At the PBEsol ΔSCF on r2SCAN geometries level, the lithium–indium complex (Li(Zn)–In(Zn)) in ZnO (zinc oxide) (charge 0, atom: O with 2 Zn at 1.96 Å, 1 Li at 2.00 Å and 1 In at 2.02 Å, 2.0 Å from the defect) (remark: such values missed their lab check) shows a core-level O 1s binding-energy shift (relative to the perfect crystal) of -0.13 eV.
At the r2SCAN ΔSCF on r2SCAN+rVV10 geometries level, an O atom (in Cl3HOW; bonded to H and W; accepting an H bond from O) of the adsorbed product of the step O-WCl4* + H2O → O-WCl3(OH)* + HCl (earlier: WCl5 binds at O-H and loses Cl as HCl) on hydroxylated α-Al2O3(0001) slab carrying 15.3 bridging OH groups per square nanometer of surface (at a coverage of 0.73/nm²) (remark: not checked against measurements; the product may have lower forms) shows a core-level O 1s binding-energy shift (relative to O bonded to 2 H in gaseous H2O) of -4.38 eV, an initial-state part of the O 1s shift (relative to O bonded to 2 H in gaseous H2O) of -0.94 eV and a final-state (screening) part of the O 1s shift (relative to O bonded to 2 H in gaseous H2O) of -3.44 eV.
At the HSE06 ΔSCF on r2SCAN geometries level, an O atom (neighbours Ga at 1.82 Å (which has 4 O), Ga at 1.89 Å (5 O), Ga at 1.99 Å (5 O); 2.56 Å from the defect) at interstitial H (charge -1; as H on metal; nearest metals Ga at 1.5 Å, Ga at 2.5 Å, Ga at 3.0 Å, Ga at 3.1 Å and Ga at 3.3 Å) in amorphous indium-gallium oxide (1:2 In:Ga) (remark: not checked against measurements; a learned potential made the glass; usually not the lowest form at this charge; without the cell's charged background, about 0.2 eV higher per unit of positive charge) shows a core-level O 1s binding-energy shift (relative to its element's mean in the defect-free film) of -0.29 eV.
At the HSE06 ΔSCF on r2SCAN geometries level, an O atom (neighbours Ga at 1.81 Å (which has 4 O), In at 2.08 Å (5 O), In at 2.15 Å (6 O); 2.93 Å from the defect) at an O vacancy holding one H (charge -1; as H on metal; the missing O was bonded to 1 In, 2 Ga and 1 Zn; nearest metals Zn at 2.1 Å, In at 2.2 Å, Ga at 2.2 Å, Ga at 2.8 Å and Zn at 3.1 Å) in amorphous In-Ga-Zn oxide (In:Ga:Zn = 1:4:1) (remark: not checked against measurements; a learned potential made the glass; it may ionize in a larger cell; metals trap two of the electrons, and in HSE06 such forms are almost never as stable as charge +1; without the cell's charged background, about 0.2 eV higher per unit of positive charge) shows a core-level O 1s binding-energy shift (relative to its element's mean in the defect-free film) of -0.90 eV.
According to HSE06 ΔSCF on r2SCAN+rVV10 geometries, an O atom (bonded to H and C) of intact adsorbed HCOOH on clean (110) surface of GaAs (at a coverage of 0.74/nm²) (remark: not checked against measurements; less sure, as electrons probably drifted into a level that the hole pulls down) has a core-level O 1s binding-energy shift (relative to O bonded to H and C in gaseous HCOOH) of -1.56 eV.
At the LAK ΔSCF on r2SCAN geometries level, an O atom (neighbours Ga at 1.84 Å (which has 4 O), In at 2.19 Å (5 O), In at 2.44 Å (5 O), In at 2.44 Å (6 O); 2.33 Å from the defect) at an O vacancy (charge 0; the missing O was bonded to 2 In and 2 Ga; nearest metals Ga at 1.6 Å, In at 2.1 Å, Ga at 2.2 Å, In at 2.4 Å and Ga at 3.4 Å) in amorphous indium-gallium oxide (2:1 In:Ga) (remark: not checked against measurements; a learned potential made the glass; the structure isn't a minimum in HSE06) shows a core-level O 1s binding-energy shift (relative to its element's mean in the defect-free film) of -0.08 eV.
According to LAK ΔSCF on r2SCAN geometries, an O atom (of a hydroxyl; neighbours Ga at 1.93 Å (which has 4 O), Zn at 2.13 Å (4 O), Zn at 2.19 Å (4 O); H at 0.993 Å; 0.99 Å from the defect) at interstitial H (charge +1; as a hydroxyl; nearest metals Zn at 2.4 Å, Ga at 2.5 Å, Zn at 2.6 Å, Ga at 2.6 Å and Zn at 2.8 Å) in amorphous gallium-zinc oxide (1:5 Ga:Zn) (remark: a learned potential made the glass; without the cell's charged background, about 0.2 eV higher per unit of positive charge) has a core-level O 1s binding-energy shift (relative to its element's mean in the defect-free film) of 2.35 eV.
According to r2SCAN ΔSCF, an O atom (of a hydroxyl; neighbours Zn at 1.97 Å (which has 4 O), Zn at 2.10 Å (3 O), Zn at 2.12 Å (4 O); H at 0.973 Å; 0.97 Å from the defect) at interstitial H (charge -1; as a hydroxyl; nearest metals Zn at 2.6 Å, Zn at 2.7 Å, Zn at 2.9 Å, Ga at 3.0 Å and In at 3.2 Å) in amorphous 1:3:6 indium-gallium-zinc oxide (remark: a learned potential made the glass; it may ionize in a larger cell; metals trap two of the electrons, and in HSE06 such forms are almost never as stable as charge +1; without the cell's charged background, about 0.2 eV higher per unit of positive charge) has a core-level O 1s binding-energy shift (relative to its element's mean in the defect-free film) of 0.64 eV.
According to r2SCAN ΔSCF, an O atom (neighbours Ga at 1.84 Å (which has 4 O), Zn at 1.91 Å (4 O), In at 2.13 Å (5 O), In at 2.51 Å (6 O); 2.54 Å from the defect) at an O vacancy with one H 2.5 Å away (charge -1; as H on metal; the missing O was bonded to 2 In and 1 Ga; the metals nearest to the vacant site are In at 1.4 Å, Ga at 1.6 Å, In at 2.2 Å, In at 3.2 Å and In at 3.5 Å) in amorphous 10:1:1 indium-gallium-zinc oxide (remark: not checked against measurements; a learned potential made the glass; metals trap two of the electrons, and in HSE06 such forms are almost never as stable as charge +1; without the cell's charged background, about 0.2 eV higher per unit of positive charge) has a core-level O 1s binding-energy shift (relative to its element's mean in the defect-free film) of 0.21 eV.
According to HSE06 ΔSCF on r2SCAN+rVV10 geometries, an O atom (bonded to C and Si) of intact adsorbed Si(OEt)4 on ZrO2(-111) (monoclinic, hydroxylated, bridging OH at 4.5 nm⁻²) (at a coverage of 0.75/nm²) (remark: not checked against measurements; a bond of the surface opens) has a core-level O 1s binding-energy shift (relative to O bonded to C and Si in gaseous Si(OEt)4) of -0.76 eV.
According to PBEsol ΔSCF on r2SCAN+rVV10 geometries, an O atom (bonded to Mo, and to Ta of the surface) of intact adsorbed MoOCl4 on bare cubic TaN(100), distorted (coverage 0.65 per nm²) (remark: not checked against measurements; the thin slab distorts; the surface is metastable, as it has a lower form; partly dissociated, with a bond stretched by over 18%; the slab is probably too thin, so it may be 0.4 eV off; at best metastable, as a reacted form is lower) has a core-level O 1s binding-energy shift (relative to O bonded to Mo in gaseous MoOCl4, after adding the adsorbate-free surface's work function) of -5.66 eV.
At the HSE06 ΔSCF level, an O atom (bonded to 2 Si at 1.62 to 1.65 Å with an angle of 140°; 4.4 Å from the defect's centre; 0.6 Å into the amorphous SiO2 from the Si/SiO2 interface at the channel's lower face) at interstitial H (charge -1; 0.6 Å into the amorphous SiO2 from the SiO2/HfO2 interface nearest the channel's lower face) in a stack of HfO2 on Si(110) with an interfacial SiO2 layer (remark: atoms' shifts narrowly missed their lab check; one small model of the interface) shows a core-level O 1s binding-energy shift (relative to the same atom without the defect) of -0.16 eV.
According to HSE06 ΔSCF on r2SCAN+rVV10 geometries, an O atom (bonded to H and O) of intact adsorbed H2O2 on clean (110) surface of InP (at a coverage of 0.68/nm²) (remark: not checked against measurements; at best metastable, as a reacted form is lower; less sure, as electrons probably drifted into a level that the hole pulls down) has a core-level O 1s binding-energy shift (relative to O bonded to H and O in gaseous H2O2) of -2.75 eV.
According to r2SCAN ΔSCF on r2SCAN+rVV10 geometries, an O atom (bonded to As and 2 Ga of the surface) of reacted O3 (split into O2 (on As and Ga) and O (on As and Ga)) on clean (110) surface of In0.5Ga0.5As (at a coverage of 0.69/nm²) (remark: not checked against measurements; the alloy is an ordered stand-in; other products may be lower) has a core-level O 1s binding-energy shift (relative to O bonded to O in gaseous O3) of -6.19 eV, an initial-state part of the O 1s shift (relative to O bonded to O in gaseous O3) of -2.40 eV and a final-state (screening) part of the O 1s shift (relative to O bonded to O in gaseous O3) of -3.79 eV.
According to RPBE ΔSCF on r2SCAN+rVV10 geometries, an O atom (bonded to C, and to Cu of the surface; accepting an H bond from O) of intact adsorbed 2,2,6,6-tetramethyl-3,5-heptanedione (enol) on bare Cu(111) surface (at a coverage of 0.67/nm²) (remark: not checked against measurements) has a core-level O 1s binding-energy shift (relative to O bonded to C in gaseous Hthd, after adding the adsorbate-free surface's work function) of -0.99 eV.
According to LAK ΔSCF on r2SCAN geometries, an O atom (neighbours Ga at 1.83 Å (which has 4 O), Ga at 1.88 Å (5 O), Ga at 1.91 Å (4 O); 3.2 Å from the defect) at an O vacancy (charge 0; the missing O was bonded to 2 Ga and 1 Zn; nearest metals Ga at 1.5 Å, Ga at 1.6 Å, Zn at 3.3 Å, Ga at 3.3 Å and Ga at 3.5 Å) in amorphous Ga-Zn oxide (Ga:Zn = 2:1) (remark: not checked against measurements; a learned potential made the glass) has a core-level O 1s binding-energy shift (relative to its element's mean in the defect-free film) of -0.15 eV.
According to r2SCAN ΔSCF, an O atom (of a hydroxyl; neighbours Ga at 1.93 Å (which has 4 O), Ga at 2.17 Å (5 O); H at 0.971 Å; 0.97 Å from the defect) at interstitial H (charge +1; as a hydroxyl; nearest metals Ga at 2.4 Å, Ga at 2.7 Å, Ga at 2.7 Å, Ga at 3.4 Å and In at 3.5 Å) in amorphous 2:3:1 indium-gallium-zinc oxide (remark: a learned potential made the glass; without the cell's charged background, about 0.2 eV higher per unit of positive charge) has a core-level O 1s binding-energy shift (relative to its element's mean in the defect-free film) of 2.17 eV.
According to r2SCAN ΔSCF, a hydroxyl's O at an O vacancy holding two H (charge +2) in amorphous 1:3:2 indium-gallium-zinc oxide (remark: a learned potential made the glass; without the cell's charged background, about 0.2 eV higher per unit of positive charge; some sites include a lasting rearrangement of the glass) has a core-level O 1s binding-energy shift (relative to its element's mean in the defect-free film, mean over 8 sites) of 1.54 eV, a core-level O 1s binding-energy shift (relative to its element's mean in the defect-free film, lowest of 8 sites) of 0.75 eV and a core-level O 1s binding-energy shift (relative to its element's mean in the defect-free film, highest of 8 sites) of 2.32 eV.
According to PBEsol ΔSCF on r2SCAN geometries, the oxygen–germanium complex (O(C)–Ge(Si)) in 4H-silicon carbide (space group P63mc) (4H polytype, charge +2, on the C site with 4 Si at 1.88 to 1.90 Å and the Si site with 4 C at 1.89 to 1.90 Å, atom: O with 3 Si at 1.94 Å and 1 Ge at 2.24 Å, part of the defect) (remark: such values missed their lab check) has a core-level O 1s binding-energy shift (relative to O on C's site at charge +2) of -0.14 eV.
At the PBEsol ΔSCF on r2SCAN geometries level, an added O atom (bonded to 3 W at 2.06 to 2.17 Å and 1 Al at 2.17 Å; 1.4 Å outside the electrode's outer plane) at interstitial O (1.4 Å outside the electrode's outer plane) in a stack of amorphous Al2O3 sandwiched between W(110) electrodes with 6.2 additional O atoms/nm² (remark: atoms' shifts narrowly missed their lab check; one small model of the interface; the stack has a lower, rebuilt form; the shift's zero is unsure by a few tenths of an eV) shows a core-level O 1s binding-energy shift (relative to the mean line 3 to 5.5 Å from the metal in the amorphous Al2O3 without the defect) of -1.10 eV, an initial-state part of the O 1s shift (relative to the mean line 3 to 5.5 Å from the metal in the amorphous Al2O3 without the defect) of 0.66 eV and a final-state (screening) part of the O 1s shift (relative to the mean line 3 to 5.5 Å from the metal in the amorphous Al2O3 without the defect) of -1.76 eV.
According to HSE06 ΔSCF on r2SCAN geometries, an O atom (neighbours Zn at 1.94 Å (which has 3 O), Zn at 2.01 Å (4 O), Zn at 2.02 Å (4 O), Zn at 2.15 Å (4 O); 1.52 Å from the defect) at an O vacancy (charge +2; the missing O was bonded to 4 Zn; nearest metals Zn at 1.8 Å, Zn at 1.9 Å, Zn at 2.0 Å, Zn at 2.1 Å and Zn at 3.0 Å) in amorphous indium-zinc oxide (1:3 In:Zn) (remark: not checked against measurements; a learned potential made the glass; without the cell's charged background, about 0.2 eV higher per unit of positive charge) has a core-level O 1s binding-energy shift (relative to its element's mean in the defect-free film) of 0.60 eV.
According to HSE06 ΔSCF, an O atom (bonded to 3 Al at 1.80 to 1.85 Å; 4.0 Å from the defect's centre; 2.8 Å into the amorphous Al2O3 from the interface) at an O vacancy (charge +2; 0.5 Å into the amorphous Al2O3 from the interface) in a stack of amorphous ZrO2 on amorphous Al2O3 (remark: atoms' shifts narrowly missed their lab check; one small model of the interface; includes a wider rearrangement of the stack; not converged with the cell's size) has a core-level O 1s binding-energy shift (relative to the same atom without the defect) of 0.63 eV.
At the PBEsol ΔSCF on r2SCAN+rVV10 geometries level, an O atom (bonded to C and Si, and to Si of the surface; O-C 1.49 Å, O-Si 1.85 Å, O-surface Si 1.75 Å) of intact adsorbed Si(OEt)4 on bare (0001)-oriented β-Si3N4 surface (at a coverage of 0.67/nm²) (remark: not checked against measurements; the surface is metastable, as it has a lower form; partly dissociated, with a bond stretched by over 18%) shows a core-level O 1s binding-energy shift (relative to O bonded to C and Si in gaseous Si(OEt)4) of 1.54 eV.
At the r2SCAN ΔSCF on HSE06 geometries level, an O atom (bonded to 1 H at 1.03 Å and 3 In at 2.15 to 2.22 Å; bonded to the added H; 5.0 Å into the amorphous In2O3 from the interface) at N on O's site with added H (charge +6; 4.6 Å into the amorphous In2O3 from the interface) in a stack of amorphous HfO2 on amorphous In2O3 (remark: atoms' shifts narrowly missed their lab check; one small model of the interface; includes a wider rearrangement of the stack; an unsure alignment; atoms move off their sites) shows a core-level O 1s binding-energy shift (relative to the same atom without the defect) of 1.63 eV.